Simulation summary

Compound & Space group & Case & Functional & Result \\
\hline
Cd$_{5}$SnS$_{3}$TeSe$_{2}$ & Cm, No. 8 & - & PET-OMat-S (machine-learned potential) & formation enthalpy -0.4 eV per atom \\
Mg$_{4}$RbPAs$_{2}$ & P4/mmm, No. 123 & - & HSE06 & calculated smallest valence-to-conduction band gap at the same k-point 2.048 eV; direction-averaged hole mass m$_{h}$ (harmonic mean) 0.703 mₑ \\
TaGaO$_{4}$ & Imm2, No. 44 & - & SevenNet-0 (machine-learned potential) & total-energy difference E − E(ordered Cmmm) 27.56 meV/atom \\
Ag$_{2}$ScO$_{4}$ & I4$_{1}$/a, No. 88 & under biaxial strain of +2% in the (001) plane, other dimensions fixed & PET-OMat-S (machine-learned potential) & energy difference ΔE with respect to the unstrained lattice 8.959 meV/atom; avg. in-plane stress (+ = tension) 5.796 GPa \\
Cd4MnPd5 & P4/mmm & spins ferromagnetic & GGA-PBEsol & magnetization M 0.4 μB per atom \\
AuRbF$_{4}$ & P4/mmm, No. 123 & - & GGA-PBEsol & formation enthalpy -1.6 eV per atom \\
Y$_{2}$O$_{2}$Te & I4/mmm, No. 139 & - & GGA-PBEsol & volume per atom 19 Å³/atom \\
Ni$_{3}$FeMn$_{4}$ & Pmmm, No. 47 & - & SevenNet-0 (machine-learned potential) & formation enthalpy 0.0 eV per atom \\
Sr$_{3}$GeO & Pnma, No. 62 & - & r²SCAN & electron effective mass 0.19 mₑ \\
TeBr & P$\bar{1}$, No. 2 & - & r2SCAN+D3(BJ) & direction-averaged hole mass m$_{h}$ (harmonic mean) 1.613 mₑ \\
C$_{6}$H$_{6}$TlIO$_{2}$ & P$\bar{1}$, No. 2 & keeping the C$_{6}$H$_{6}$AlIO$_{2}$ lattice & r²SCAN & calculated band gap E$_{g}$ 2.9 eV \\
Pt$_{2}$ZrSe$_{3}$Te$_{3}$ & P3m1, No. 156 & - & OFR2 & DOS within ~0.2 eV of E$_{F}$ 0.241 states/eV per atom \\